First-principles data

Crystal; Symmetry; System; Theory; Remark; Result
Ir atom dissolved interstitially in amorphous Zn2SiO4; -; charge state -1, EF at midgap, averaged over the lowest-energy site of each cell; HSE06 on r2SCAN geometries; "not checked against measurements; a learned potential made the glass"; solution energy referenced to the isolated Ir atom -1.87 eV
cubic NiSi2; #225; point defect Ge_i; optB86b-vdW on r2SCAN geometries; "not checked against measurements; it pushes an atom of Si off its site"; dissolution energy of Ge, referenced to bulk Ge 4.02 eV
an extra W atom in amorphous Ta3N5; -; charge +6, Fermi level at mid-gap, mean over cells' lowest sites; DD-PBE0 on r2SCAN geometries; "not checked against measurements; a learned potential made the glass; the glass settled further in some cells"; solution energy referenced to the isolated W atom -12.50 eV
an extra Ag atom in phosphosilicate glass with one P to eight Si; -; charge +1, Fermi level at mid-gap, mean over cells' lowest sites; DD-PBE0 on r2SCAN geometries; "not checked against measurements; the glass is a bond-switching model"; solution energy referenced to the isolated Ag atom -1.97 eV
ZrB2; P6/mmm; Cr on Zr's site, rich limits set by the pure elements or spontaneous vacancies, ignoring other compounds; RPBE on r2SCAN geometries; "not checked against measurements; may not be converged with the cell's size"; "defect formation energy of dissolved Cr, Zr-rich chemical potentials, bulk Cr reference 3.23 eV; defect formation energy of dissolved Cr, B-rich chemical potentials, bulk Cr reference 0.24 eV"
orthorhombic TiSi; #62; point defect Be_Si, element-rich limits at μi = μi(pure element) or where a vacancy formation energy reaches zero, other compounds neglected; optB86b-vdW on r2SCAN geometries; not checked against measurements; "defect formation energy of dissolved Be, Ti-rich chemical potentials, bulk Be reference -0.76 eV; defect formation energy of dissolved Be, Si-rich chemical potentials, bulk Be reference 0.79 eV"
orthorhombic IrSi; #62; substitutional vanadium on the Si site; RPBE on r2SCAN geometries; not checked against measurements; V impurity formation energy, referenced to bulk V and bulk Si 1.24 eV
MoP; P-6m2; Bi on P's site; optB86b-vdW on r2SCAN geometries; not checked against measurements; Bi impurity formation energy, referenced to bulk Bi and bulk P 4.52 eV
orthorhombic Mo2C; #60; point defect Sb_C; optB86b-vdW on r2SCAN geometries; not checked against measurements; solution energy of Sb relative to bulk Sb and diamond 7.09 eV
Nb4N3; I4/mmm; Pt on Nb's site, the lowest of the inequivalent sites; optB86b-vdW on r2SCAN geometries; not checked against measurements; Pt impurity formation energy, referenced to bulk Pt and bulk Nb 3.03 eV
excess Sb atom in a SiC:H dielectric with 42% H; -; charge state +1, EF at midgap, averaged over the lowest-energy site of each cell; DD-PBE0 on r2SCAN geometries; "not checked against measurements; the glass is a bond-switching model; the glass settled further in some cells"; solution energy referenced to the isolated Sb atom 0.13 eV
Rh atom dissolved interstitially in amorphous Al2SiO5; -; charge state -1, EF at midgap, averaged over the lowest-energy site of each cell; r2SCAN; "not checked against measurements; a learned potential made the glass"; "heat of solution relative to bulk Rh 3.51 eV; solution energy referenced to the isolated Rh atom -1.90 eV"
tetragonal Ti2CN; #141; point defect Cd_C, ordered alloy; r2SCAN; not checked against measurements; solution energy of Cd relative to bulk Cd and diamond 7.99 eV
orthorhombic MoN; #62; point defect Ga_N; PBEsol on r2SCAN geometries; "not checked against measurements; the perfect host can distort, which makes this less sure"; heat of solution of gallium (references: bulk Ga, N2) 5.32 eV
cubic CoAl; #221; point defect P_i, minimum-energy configuration, P uptake from P2 gas; RPBE on rescaled r2SCAN geometries; "not checked against measurements; run without spin, though r2SCAN would give the crystal moments; the small cell strains the interstitial, raising its energy"; "E_sol (no ZPE) 4.55 eV; zero-point-corrected dissolution energy (zero-point term from r²SCAN) 4.61 eV"
Na atom dissolved interstitially in amorphous Ni50Ta50; -; seeded in the largest open-volume sites and relaxed, site-averaged; RPBE on r2SCAN geometries; "not checked against measurements; a learned potential made the glass"; "heat of solution relative to bulk Na 3.24 eV; insertion energy at the transition state of the easiest hop, with respect to bulk Na 4.82 eV"
orthorhombic RhSi; #62; point defect I_i, minimum-energy configuration, I uptake from I2 gas; PBEsol on rescaled r2SCAN geometries; "not checked against measurements; the lowest interstitial has a host atom off its site, which may take a high barrier to reach; the small cell strains the interstitial, raising its energy"; "E_sol (no ZPE) 5.82 eV; zero-point-corrected dissolution energy (zero-point term from r²SCAN) 5.85 eV"
Co atom dissolved interstitially in amorphous Na2Si2O5; -; q = 0, ensemble mean over amorphous models, lowest-energy site in each; r2SCAN; "not checked against measurements; a learned potential made the glass"; "heat of solution relative to bulk Co 2.75 eV; solution energy referenced to the isolated Co atom -1.88 eV"
cubic OsAl; #221; point defect Mn_Al; r2SCAN; not checked against measurements; Mn impurity formation energy, referenced to bulk Mn and bulk Al 0.44 eV
Y2Si2O7 in the amorphous state; -; one Ar atom, deepest energy well in a single cell, centered 2.46 Å from the closest atom of the undisturbed matrix, with a closest contact of 2.72 Å between Ar and O; r2SCAN on r2SCAN+rVV10 geometries; "not checked against measurements; a learned potential made the glass; bonds of the glass change"; solution energy E_sol (gas-phase reference, negative = bound) 1.00 eV
cubic W; #223; He bound to a monovacancy, the lowest of the inequivalent W sites, He next to 14 W, including the vacancy's formation, He taken from He gas; r2SCAN+rVV10 on rescaled r2SCAN geometries; not checked against measurements; "E_sol (no ZPE) 5.66 eV; zero-point-corrected dissolution energy (zero-point term from r²SCAN) 5.74 eV"
Mg atom dissolved interstitially in amorphous Ta75Si25; -; seeded in the largest open-volume sites and relaxed, site-averaged; RPBE on r2SCAN geometries; "not checked against measurements; a learned potential made the glass"; heat of solution relative to bulk Mg 2.37 eV
interstitial Be in a-SiN:H with 20 at.% H; -; charge state +2, EF at midgap, averaged over the lowest-energy site of each cell; r2SCAN; "not checked against measurements; the glass is a bond-switching model"; "heat of solution relative to bulk Be 0.83 eV; solution energy referenced to the isolated Be atom -2.97 eV"
hexagonal Ta5N6; #193; point defect Mo_i; r2SCAN; "not checked against measurements; the ideal crystal is unstable in this method"; dissolution energy of Mo, referenced to bulk Mo 2.66 eV